compound	case	method	remark	energy difference between the valence band edge and the Fermi level (Ev − EF) [eV]	EC − EF [eV]
bulk GaSb (F-43m) in which 1.56% of the gallium sites are occupied by zinc (impurity density 2.7×10²⁰ cm⁻³)	periodic array of neutral dopants, at the undoped r2SCAN+rVV10 lattice, no spin-orbit coupling	TASK on r²SCAN geometries	not checked against measurements	0.173	1.060
InAlP2 (space group P-4m2) in which Cd replaces 6.25% of the Al atoms (6.8×10²⁰ cm⁻³)	ordered alloy, periodic array of neutral dopants, at the undoped r2SCAN lattice, no spin-orbit coupling	r2SCAN meta-GGA	not checked against measurements	0.165	2.073